Computed values

a-SiO$_2$ slab with 4.1 surface OH per nm², reaction OH* + iPrOH → OiPr* + H2O (iPrOH = isopropanol), in-plane cell area 1.45 nm², pressure of the gas 10 Pa by transition-state theory on ωB97M-V//r²SCAN+rVV10 (remark: r2SCAN+rVV10 missed its lab check on sticking probabilities; one patch of a glass that a learned potential made; the slab has a lower form) => log10 of the net turnover frequency in s⁻¹ at 150 °C, neglecting competing reactions -6.9, log10 of the net turnover frequency in s⁻¹ at 250 °C, neglecting competing reactions -5.9, log10 of the net turnover frequency in s⁻¹ at 350 °C, neglecting competing reactions -5.1, log10 of the net turnover frequency in s⁻¹ at 450 °C, neglecting competing reactions -4.6
non-crystalline Si$_3$N$_4$ with 4.3 surface NH$_2$ and 4.3 surface NH per square nanometer, reaction [C2H3O2]* + Ru(tmm)(CO)3 → [C2H3O2]Ru(tmm)(CO)2* + CO (Ru(tmm)(CO)3 = tricarbonyl(trimethylenemethane)ruthenium) at a full inhibitor layer of acetic acid (bound by AcOH + NH2* → C2H3O2* + NH3; 4.3 per nm²), less one molecule per cell,, in-plane cell area 1.16 nm², pressure of the gas 10 Pa by transition-state theory on ωB97M-V//r²SCAN+rVV10 (remark: not checked against measurements; an unconfirmed saddle; its edge-sharing tetrahedra may be unusually reactive; one patch of a glass that a learned potential made; the slab has a lower form; with estimated vibrations) => log10 of the net turnover frequency in s⁻¹ at 150 °C, neglecting competing reactions -11.4, log10 of the net turnover frequency in s⁻¹ at 250 °C, neglecting competing reactions -9.3, log10 of the net turnover frequency in s⁻¹ at 350 °C, neglecting competing reactions -7.8